DFT results

| formula | space group | system | method | remark | result |
|---|---|---|---|---|---|
| α-Al2O3 | R-3c | La on Al's site, net spin 1 μB at charge +1 and 0 μB at charge 0 | HISS | - | configuration-coordinate difference ΔQ between the q = +1 and q = 0 equilibrium geometries 2.19 amu^½ Å; ΔR_max between charge states +1 and 0 0.21 Å |
| zinc-blende SiC | - | point defect Si_i, total magnetic moment 0 μB for q = +4 and 1 μB for q = +3 | DD-r²SCAN | - | configuration-coordinate difference ΔQ between the q = +4 and q = +3 equilibrium geometries 0.37 amu^½ Å; ΔR_max between charge states +4 and +3 0.02 Å |
| wurtzite GaN | P63mc | Be on Ga's site next to F on N's site, net spin 1 μB at charge 0 and 0 μB at charge -1 | HISS | one charge is never the lowest (negative U) | configuration-coordinate difference ΔQ between the q = 0 and q = -1 equilibrium geometries 3.75 amu^½ Å; ΔR_max between charge states 0 and -1 0.33 Å |
| ZrSiO4 | I4_1/amd, No. 141 | point defect V_Zr, total magnetic moment 1 μB for q = -1 and 0 μB for q = -2 | DD-r²SCAN | one charge is never the lowest (negative U) | configuration-coordinate difference ΔQ between the q = -1 and q = -2 equilibrium geometries 2.21 amu^½ Å; ΔR_max between charge states -1 and -2 0.19 Å |
| monoclinic HfO2 | - | S_O-V_O associate, on O bonded to 3 Hf at 2.08 Å on average and O bonded to 3 Hf at 2.08 Å on average, magnetization 1 μB per cell at charge +3 and 0 μB per cell at charge +2, not the lowest-energy form at charge +3 | r2SCAN | it has rearranged away from the named sites; one charge is never the lowest (negative U) | configuration-coordinate difference ΔQ between the q = +3 and q = +2 equilibrium geometries 3.05 amu^½ Å; ΔR_max between charge states +3 and +2 0.18 Å |
| Si | - | Au_Si-C_i associate, total magnetic moment 2 μB for q = +1 and 1 μB for q = 0 | HISS | the same atoms are lower as another defect; the spin is unsure | configuration-coordinate difference ΔQ between the q = +1 and q = 0 equilibrium geometries 2.13 amu^½ Å; ΔR_max between charge states +1 and 0 0.15 Å |
| AlN | - | point defect Li_Al, spin-polarized, total moment 3 μB at charge state +1 and 2 μB at charge state 0, not the lowest-energy structure but a metastable one at charge state 0 | DD-r²SCAN | the spin is unsure | configuration-coordinate difference ΔQ between the q = +1 and q = 0 equilibrium geometries 1.32 amu^½ Å; ΔR_max between charge states +1 and 0 0.18 Å |
| HfZrO4 | Pc | N on O's site, on the O site with 2 Hf + 2 Zr neighbours at a mean 2.19 Å, net spin 1 μB at charge +6 and 0 μB at charge +5 | HISS | it has rearranged away from the named sites; one charge is never the lowest (negative U); an unsure charge correction; a lower structure may be missing | configuration-coordinate difference ΔQ between the q = +6 and q = +5 equilibrium geometries 3.69 amu^½ Å; ΔR_max between charge states +6 and +5 0.18 Å |